TASK predicts that C12H12S4 in P21/c has a hole mass (harmonic mean over directions) of 0.925 m_e.
TPSSh gives ZnMgHg2Se4 in Aem2 (remark: doubtful: it includes the strain energy of another functional's geometry) an energy relative to the I-4 order of -0.489 meV/atom.
DFT (r2SCAN) predicts that Sc4PAsBi2 in Imma (C2/m ordering, 62% unlike pairs) has a formation energy of -1.18 eV per atom.
DFT (r2SCAN) predicts that In2Cu2NiAuTa2 in P-4m2 has an elastic constant C33 of 191.0 GPa, an elastic constant C44 of 75.33 GPa, a Poisson's ratio (Hill average) of 0.381, a longitudinal speed of sound in a polycrystal of 4.215 km/s, a transverse speed of sound in a polycrystal of 1.847 km/s and an elastic Debye temperature of 246.9 K.